DFT results

DFT (r2SCAN) run on InGaZnO4 (amorphous), O atom (neighbours Ga at 1.85 Å (which has 4 O), Ga at 1.85 Å (3 O), In at 2.14 Å (6 O); 2.84 Å from the defect) at an O vacancy holding one H (charge 0; as H on metal; the missing O was bonded to 1 In, 1 Ga and 2 Zn; nearest metals Ga at 2.0 Å, Zn at 2.2 Å, In at 2.3 Å, Zn at 2.4 Å and In at 3.5 Å) (remark: a learned potential made the glass; it may ionize in a larger cell; this form is never the stable one in HSE06) finished: s-orbital spin population in the atom's PAW sphere = 0.006 electrons, atomic p spin population (PAW sphere) = 0.036 electrons
HSE06 on r2SCAN geometries run on amorphous gallium-zinc oxide (1:2 Ga:Zn), Ga atom (neighbours O at 1.81, 1.82, 1.88 and 1.90 Å; nearest metal Zn at 2.78 Å; 4.67 Å from the defect) at an O vacancy holding one H (charge 0; as H on metal; the missing O was bonded to 2 Ga and 1 Zn; nearest metals Zn at 1.7 Å, Ga at 2.1 Å, Ga at 2.1 Å, Ga at 3.4 Å and Zn at 3.4 Å) (remark: a learned potential made the glass; it may ionize in a larger cell; this form is never the stable one in HSE06) finished: s-orbital spin population in the atom's PAW sphere = 0.002 electrons, atomic p spin population (PAW sphere) = 0.002 electrons, d contribution to the atomic spin moment inside the PAW sphere = 0.001 electrons
DFT (r2SCAN) run on a-In–Ga–Zn–O with cation ratio In:Ga:Zn = 4:2:3, In atom (neighbours O at 2.07, 2.16, 2.19, 2.25 and 2.32 Å; nearest metal Ga at 2.97 Å; 2.25 Å from the defect) at an O vacancy holding one H (charge 0; as H on metal; the missing O was bonded to 2 In and 2 Zn; nearest metals In at 1.9 Å, Zn at 2.2 Å, In at 2.3 Å, Zn at 2.3 Å and In at 3.3 Å) (remark: a learned potential made the glass; this form is never the stable one in HSE06) finished: s-orbital spin population in the atom's PAW sphere = 0.034 electrons, atomic p spin population (PAW sphere) = 0.032 electrons, d contribution to the atomic spin moment inside the PAW sphere = 0.007 electrons
HSE06 on r2SCAN geometries run on amorphous gallium-zinc oxide (2:1 Ga:Zn), O atom (neighbours Ga at 1.84 Å (which has 4 O), Ga at 1.91 Å (3 O), Zn at 1.98 Å (4 O); 2.77 Å from the defect) at an O vacancy holding one H (charge 0; as H on metal; the missing O was bonded to 2 Ga and 1 Zn; nearest metals Ga at 1.8 Å, Ga at 1.8 Å, Zn at 2.2 Å, Ga at 3.0 Å and Zn at 3.1 Å) (remark: a learned potential made the glass; this form is never the stable one in HSE06) finished: s-orbital spin population in the atom's PAW sphere = 0.009 electrons, atomic p spin population (PAW sphere) = 0.049 electrons